First-principles data

- monoclinic C₅Nb₃Ta (Cm, #8): DFT (LDA) (remark: doubtful: it includes the strain energy of another functional's geometry) formation energy referenced to the I4/m phases of Ta₄C₅ and Nb₄C₅ 0.437 meV per atom